Computed values

At the PBEsol level, the Br_Cl defect (site 1 of 2) in rhombohedral MnPbNa2Cl6 in R3, no. 146 (1 in 24) shows a substitutional energy of 0.32 eV.
According to PBEsol, the Ta_Y defect in tetragonal VYO4 in I41/amd, no. 141 (1 in 6) has a substitutional energy of 4.71 eV.